Cd(H2PO2)2 (space group C2/c) by r2SCAN+rVV10 → net spin moment 0.00 Bohr magnetons per atom
TlTaOCl4 (space group C2/m, No. 12) by r2SCAN+rVV10 → net spin moment 0.00 Bohr magnetons per atom
EuMg (space group Pm-3m) by r2SCAN → net spin moment 0.00 Bohr magnetons per atom
KTlF4 (space group P2/c, No. 13) by r2SCAN → net spin moment 0.00 Bohr magnetons per atom
LiLa2TaO6 (space group P21/c) by HSE06 → net spin moment 0.00 Bohr magnetons per atom
KNi2GeP (space group Cm, No. 8) by r2SCAN → net spin moment 0.00 Bohr magnetons per atom
ErCu2In (space group Fm-3m) by r2SCAN (remark: 4f moments left out) → net spin moment 0.00 Bohr magnetons per atom
manganese(II) oxide (space group Cmc2_1, No. 36) by r2SCAN+U → net spin moment 0.00 Bohr magnetons per atom
Cs2AuCrCl6 (space group Fm-3m, No. 225) by r2SCAN+U+rVV10 → net spin moment 0.00 Bohr magnetons per atom
SnSbSe3 (space group R3m, No. 160) by r2SCAN+rVV10 → net spin moment 0.00 Bohr magnetons per atom
CaNi2O4 (space group P2_1/m, No. 11) by r2SCAN+U → net spin moment 0.00 Bohr magnetons per atom
ThSCl2 (space group Pnma, No. 62) by r2SCAN+D4 → net spin moment 0.00 Bohr magnetons per atom
Ra2PbMoO6 (space group I4/m) by r2SCAN → net spin moment 0.00 Bohr magnetons per atom
SmIr (space group Pm-3m) by PBE (remark: 4f moments left out) → net spin moment 0.00 Bohr magnetons per atom
Co4O(PO4)2Cl (space group C2, No. 5) by r2SCAN+U → net spin moment 0.12 Bohr magnetons per atom
TlHgSbTe3 (space group Cmcm) by r2SCAN+rVV10 → net spin moment 0.00 Bohr magnetons per atom